First-principles data

Within r2SCAN, iron (Fe) (I4/mmm, No. 139) (biaxial ε∥ = +1.6%, (001) plane) is found to have a net spin moment of 0.00 μ_B/atom. In experiments on Fe (bct, I4/mmm), the saturation moment per atom is 2.2 μB (40 K, 0.8 nm film on MgO(001), Au capped, polarised neutron reflection).